Relaxed structures from a DFT study of SnO2 (P42/mnm); rutile-type structure, in shear on (010) along [001]

They can include metastable forms, forms that only their symmetry keeps from distorting, and reference structures, such as a clean host or a free molecule. Many lattices were held, and may come from another functional.

The crystal (SnO2), relaxed in r2SCAN with its shear strain held at 1.4% and its other strains free:
{"group": "P2_1/c", "cell": {"a": 3.202, "b": 4.762, "c": 5.702, "beta": 123.36}, "sites": [["O", "4e", 0.1924, 0.1941, 0.6941], ["Sn", "2d", 0.5, 0, 0.5]]}

The crystal (SnO2), relaxed in r2SCAN with its shear strain held at 3.5% and its other strains free:
{"group": "P2_1/c", "cell": {"a": 3.201, "b": 4.762, "c": 5.65, "beta": 122.48}, "sites": [["O", "4e", 0.3097, 0.6936, 0.3054], ["Sn", "2a", 0, 0, 0]]}

The crystal (SnO2), relaxed in r2SCAN with its shear strain held at 7% and its other strains free:
{"group": "P2_1/c", "cell": {"a": 3.196, "b": 4.762, "c": 5.571, "beta": 120.92}, "sites": [["O", "4e", 0.3128, 0.6927, 0.8039], ["Sn", "2c", 0, 0, 0.5]]}

The crystal (SnO2), relaxed in r2SCAN with its shear strain held at 10.5% and its other strains free:
{"group": "P2_1/c", "cell": {"a": 3.187, "b": 4.769, "c": 5.496, "beta": 119.28}, "sites": [["O", "4e", 0.1858, 0.1897, 0.6997], ["Sn", "2d", 0.5, 0, 0.5]]}

The crystal (SnO2), relaxed in r2SCAN with its shear strain held at 14% and its other strains free:
{"group": "P2_1/c", "cell": {"a": 3.176, "b": 4.779, "c": 5.425, "beta": 117.56}, "sites": [["O", "4e", 0.3146, 0.6855, 0.7951], ["Sn", "2c", 0, 0, 0.5]]}

The crystal (SnO2), relaxed in r2SCAN with its shear strain held at 17.5% and its other strains free:
{"group": "P2_1/c", "cell": {"a": 3.163, "b": 4.793, "c": 5.354, "beta": 115.8}, "sites": [["O", "4e", 0.1851, 0.1803, 0.7111], ["Sn", "2d", 0.5, 0, 0.5]]}

The crystal (SnO2), relaxed in r2SCAN with its shear strain held at 21% and its other strains free:
{"group": "P2_1/c", "cell": {"a": 3.149, "b": 4.814, "c": 5.286, "beta": 113.98}, "sites": [["O", "4e", 0.3155, 0.6747, 0.2821], ["Sn", "2a", 0, 0, 0]]}

The crystal (SnO2), relaxed in r2SCAN with its shear strain held at 24.5% and its other strains free:
{"group": "P2_1/c", "cell": {"a": 3.132, "b": 4.831, "c": 5.223, "beta": 112.11}, "sites": [["O", "4e", 0.1821, 0.1702, 0.7238], ["Sn", "2d", 0.5, 0, 0.5]]}

The crystal (SnO2), relaxed in r2SCAN with its shear strain held at 28% and its other strains free:
{"group": "P2_1/c", "cell": {"a": 3.114, "b": 4.854, "c": 5.158, "beta": 110.2}, "sites": [["O", "4e", 0.1801, 0.164, 0.7315], ["Sn", "2d", 0.5, 0, 0.5]]}

The crystal (SnO2), relaxed in r2SCAN with its shear strain held at 31.5% and its other strains free:
{"group": "P2_1/c", "cell": {"a": 3.096, "b": 4.874, "c": 5.101, "beta": 108.24}, "sites": [["O", "4e", 0.1761, 0.1598, 0.7376], ["Sn", "2d", 0.5, 0, 0.5]]}

The crystal (SnO2), relaxed in r2SCAN with its shear strain held at 35% and its other strains free:
{"group": "P2_1/c", "cell": {"a": 3.079, "b": 4.897, "c": 5.052, "beta": 106.23}, "sites": [["O", "4e", 0.3283, 0.1564, 0.757], ["Sn", "2a", 0, 0, 0]]}

The crystal (SnO2), relaxed in r2SCAN with its shear strain held at 38.5% and its other strains free:
{"group": "P2_1/c", "cell": {"a": 3.062, "b": 4.917, "c": 5.027, "beta": 104.15}, "sites": [["O", "4e", 0.3336, 0.155, 0.7537], ["Sn", "2a", 0, 0, 0]]}

The crystal (SnO2), relaxed in r2SCAN with its shear strain held at 49% and its other strains free:
{"group": "P2_1/c", "cell": {"a": 2.987, "b": 5.076, "c": 5.039, "beta": 97.45}, "sites": [["O", "4e", 0.3724, 0.6613, 0.2614], ["Sn", "2a", 0, 0, 0]]}

The crystal (SnO2), relaxed in r2SCAN with its shear strain held at 42% and its other strains free:
{"group": "P2_1/c", "cell": {"a": 3.043, "b": 4.947, "c": 5.012, "beta": 102.01}, "sites": [["O", "4e", 0.3417, 0.1554, 0.7528], ["Sn", "2a", 0, 0, 0]]}

The crystal (SnO2), relaxed in r2SCAN with its shear strain held at 47.25% and its other strains free:
{"group": "P2_1/c", "cell": {"a": 3.006, "b": 5.019, "c": 5.017, "beta": 98.67}, "sites": [["O", "4e", 0.1404, 0.1583, 0.7446], ["Sn", "2d", 0.5, 0, 0.5]]}

The crystal (SnO2), relaxed in r2SCAN with its shear strain held at 43.78% and its other strains free:
{"group": "P2_1/c", "cell": {"a": 3.033, "b": 4.965, "c": 5.01, "beta": 100.91}, "sites": [["O", "4e", 0.3463, 0.1565, 0.7529], ["Sn", "2a", 0, 0, 0]]}

The crystal (SnO2), relaxed in r2SCAN with its shear strain held at 45.5% and its other strains free:
{"group": "P2_1/c", "cell": {"a": 3.021, "b": 4.988, "c": 5.013, "beta": 99.81}, "sites": [["O", "4e", 0.3521, 0.1577, 0.754], ["Sn", "2a", 0, 0, 0]]}

The crystal (SnO2), relaxed in PBEsol with its shear strain held at 1.4% and its other strains free:
{"group": "P2_1/c", "cell": {"a": 3.211, "b": 4.769, "c": 5.713, "beta": 123.39}, "sites": [["O", "4e", 0.3081, 0.6937, 0.3063], ["Sn", "2a", 0, 0, 0]]}

The crystal (SnO2), relaxed in PBEsol with its shear strain held at 3.5% and its other strains free:
{"group": "P2_1/c", "cell": {"a": 3.21, "b": 4.769, "c": 5.661, "beta": 122.51}, "sites": [["O", "4e", 0.3103, 0.6934, 0.3058], ["Sn", "2a", 0, 0, 0]]}

The crystal (SnO2), relaxed in PBEsol with its shear strain held at 7% and its other strains free:
{"group": "P2_1/c", "cell": {"a": 3.204, "b": 4.772, "c": 5.578, "beta": 120.97}, "sites": [["O", "4e", 0.1877, 0.1911, 0.697], ["Sn", "2d", 0.5, 0, 0.5]]}

The crystal (SnO2), relaxed in PBEsol with its shear strain held at 10.5% and its other strains free:
{"group": "P2_1/c", "cell": {"a": 3.195, "b": 4.778, "c": 5.503, "beta": 119.32}, "sites": [["O", "4e", 0.3136, 0.6881, 0.2993], ["Sn", "2a", 0, 0, 0]]}

The crystal (SnO2), relaxed in PBEsol with its shear strain held at 14% and its other strains free:
{"group": "P2_1/c", "cell": {"a": 3.184, "b": 4.792, "c": 5.427, "beta": 117.63}, "sites": [["O", "4e", 0.3135, 0.6826, 0.2929], ["Sn", "2a", 0, 0, 0]]}

The crystal (SnO2), relaxed in PBEsol with its shear strain held at 17.5% and its other strains free:
{"group": "P2_1/c", "cell": {"a": 3.171, "b": 4.807, "c": 5.351, "beta": 115.89}, "sites": [["O", "4e", 0.1861, 0.1767, 0.714], ["Sn", "2d", 0.5, 0, 0.5]]}

The crystal (SnO2), relaxed in PBEsol with its shear strain held at 21% and its other strains free:
{"group": "P2_1/c", "cell": {"a": 3.155, "b": 4.827, "c": 5.277, "beta": 114.09}, "sites": [["O", "4e", 0.3146, 0.6704, 0.2784], ["Sn", "2a", 0, 0, 0]]}

The crystal (SnO2), relaxed in PBEsol with its shear strain held at 24.5% and its other strains free:
{"group": "P2_1/c", "cell": {"a": 3.138, "b": 4.851, "c": 5.203, "beta": 112.24}, "sites": [["O", "4e", 0.3156, 0.6638, 0.2701], ["Sn", "2a", 0, 0, 0]]}

The crystal (SnO2), relaxed in PBEsol with its shear strain held at 28% and its other strains free:
{"group": "P2_1/c", "cell": {"a": 3.12, "b": 4.868, "c": 5.135, "beta": 110.34}, "sites": [["O", "4e", 0.3192, 0.6592, 0.2636], ["Sn", "2a", 0, 0, 0]]}

The crystal (SnO2), relaxed in PBEsol with its shear strain held at 31.5% and its other strains free:
{"group": "P2_1/c", "cell": {"a": 3.103, "b": 4.887, "c": 5.077, "beta": 108.37}, "sites": [["O", "4e", 0.323, 0.655, 0.2574], ["Sn", "2a", 0, 0, 0]]}

The crystal (SnO2), relaxed in PBEsol with its shear strain held at 35% and its other strains free:
{"group": "P2_1/c", "cell": {"a": 3.085, "b": 4.907, "c": 5.032, "beta": 106.34}, "sites": [["O", "4e", 0.328, 0.1522, 0.7526], ["Sn", "2a", 0, 0, 0]]}

The crystal (SnO2), relaxed in PBEsol with its shear strain held at 38.5% and its other strains free:
{"group": "P2_1/c", "cell": {"a": 3.068, "b": 4.927, "c": 5.001, "beta": 104.26}, "sites": [["O", "4e", 0.3339, 0.1506, 0.2488], ["Sn", "2c", 0, 0, 0.5]]}

The crystal (SnO2), relaxed in PBEsol with its shear strain held at 49% and its other strains free:
{"group": "P2_1/c", "cell": {"a": 2.997, "b": 5.054, "c": 5.005, "beta": 97.58}, "sites": [["O", "4e", 0.1317, 0.158, 0.7461], ["Sn", "2d", 0.5, 0, 0.5]]}

The crystal (SnO2), relaxed in PBEsol with its shear strain held at 45.5% and its other strains free:
{"group": "P2_1/c", "cell": {"a": 3.026, "b": 4.989, "c": 4.986, "beta": 99.89}, "sites": [["O", "4e", 0.148, 0.1539, 0.2516], ["Sn", "2b", 0.5, 0, 0]]}

The crystal (SnO2), relaxed in PBEsol with its shear strain held at 42% and its other strains free:
{"group": "P2_1/c", "cell": {"a": 3.049, "b": 4.954, "c": 4.989, "beta": 102.1}, "sites": [["O", "4e", 0.158, 0.6522, 0.7517], ["Sn", "2b", 0.5, 0, 0]]}

The crystal (SnO2), relaxed in RPBE with its shear strain held at 1.4% and its other strains free:
{"group": "P2_1/c", "cell": {"a": 3.251, "b": 4.875, "c": 5.823, "beta": 123.13}, "sites": [["O", "4e", 0.3084, 0.693, 0.3069], ["Sn", "2a", 0, 0, 0]]}

The crystal (SnO2), relaxed in RPBE with its shear strain held at 3.5% and its other strains free:
{"group": "P2_1/c", "cell": {"a": 3.249, "b": 4.876, "c": 5.771, "beta": 122.24}, "sites": [["O", "4e", 0.1896, 0.1929, 0.6933], ["Sn", "2d", 0.5, 0, 0.5]]}

The crystal (SnO2), relaxed in RPBE with its shear strain held at 7% and its other strains free:
{"group": "P2_1/c", "cell": {"a": 3.245, "b": 4.881, "c": 5.687, "beta": 120.7}, "sites": [["O", "4e", 0.3117, 0.6905, 0.304], ["Sn", "2a", 0, 0, 0]]}

The crystal (SnO2), relaxed in RPBE with its shear strain held at 10.5% and its other strains free:
{"group": "P2_1/c", "cell": {"a": 3.237, "b": 4.886, "c": 5.616, "beta": 119.03}, "sites": [["O", "4e", 0.3134, 0.6885, 0.3014], ["Sn", "2a", 0, 0, 0]]}

The crystal (SnO2), relaxed in RPBE with its shear strain held at 14% and its other strains free:
{"group": "P2_1/c", "cell": {"a": 3.228, "b": 4.895, "c": 5.551, "beta": 117.3}, "sites": [["O", "4e", 0.3146, 0.6855, 0.7978], ["Sn", "2c", 0, 0, 0.5]]}

The crystal (SnO2), relaxed in RPBE with its shear strain held at 17.5% and its other strains free:
{"group": "P2_1/c", "cell": {"a": 3.217, "b": 4.911, "c": 5.489, "beta": 115.5}, "sites": [["O", "4e", 0.3156, 0.6815, 0.7933], ["Sn", "2c", 0, 0, 0.5]]}

The crystal (SnO2), relaxed in RPBE with its shear strain held at 21% and its other strains free:
{"group": "P2_1/c", "cell": {"a": 3.204, "b": 4.931, "c": 5.43, "beta": 113.66}, "sites": [["O", "4e", 0.3169, 0.677, 0.2881], ["Sn", "2a", 0, 0, 0]]}

The crystal (SnO2), relaxed in RPBE with its shear strain held at 24.5% and its other strains free:
{"group": "P2_1/c", "cell": {"a": 3.189, "b": 4.954, "c": 5.376, "beta": 111.78}, "sites": [["O", "4e", 0.1813, 0.1725, 0.7172], ["Sn", "2d", 0.5, 0, 0.5]]}

The crystal (SnO2), relaxed in RPBE with its shear strain held at 28% and its other strains free:
{"group": "P2_1/c", "cell": {"a": 3.174, "b": 4.98, "c": 5.329, "beta": 109.85}, "sites": [["O", "4e", 0.3219, 0.6689, 0.2783], ["Sn", "2a", 0, 0, 0]]}

The crystal (SnO2), relaxed in RPBE with its shear strain held at 31.5% and its other strains free:
{"group": "P2_1/c", "cell": {"a": 3.159, "b": 5.011, "c": 5.288, "beta": 107.88}, "sites": [["O", "4e", 0.1742, 0.1657, 0.7257], ["Sn", "2d", 0.5, 0, 0.5]]}

The crystal (SnO2), relaxed in RPBE with its shear strain held at 35% and its other strains free:
{"group": "P2_1/c", "cell": {"a": 3.143, "b": 5.043, "c": 5.259, "beta": 105.85}, "sites": [["O", "4e", 0.3312, 0.1635, 0.7714], ["Sn", "2a", 0, 0, 0]]}

The crystal (SnO2), relaxed in RPBE with its shear strain held at 42% and its other strains free:
{"group": "P2_1/c", "cell": {"a": 3.094, "b": 5.159, "c": 5.274, "beta": 101.44}, "sites": [["O", "4e", 0.3536, 0.1651, 0.7764], ["Sn", "2a", 0, 0, 0]]}

The crystal (SnO2), relaxed in RPBE with its shear strain held at 38.5% and its other strains free:
{"group": "P2_1/c", "cell": {"a": 3.122, "b": 5.09, "c": 5.248, "beta": 103.72}, "sites": [["O", "4e", 0.3398, 0.1628, 0.7713], ["Sn", "2a", 0, 0, 0]]}

The crystal (SnO2), relaxed in RPBE with its shear strain held at 45.5% and its other strains free:
{"group": "P2_1/c", "cell": {"a": 3.041, "b": 5.34, "c": 5.445, "beta": 98.69}, "sites": [["O", "4e", 0.3907, 0.1721, 0.8002], ["Sn", "2a", 0, 0, 0]]}
